compound & system & method & electron affinity [eV] \\
\hline
BSe & 2D form, bilayer, parallel stacking, Se over B & rVV10 & 3.28 \\